DFT results

compound; space group; theory; calculated Eg^dir [eV]; calculated fundamental gap including spin–orbit effects [eV]
Na2GeSiS4; Pmn21; HSE; 3.17; 3.00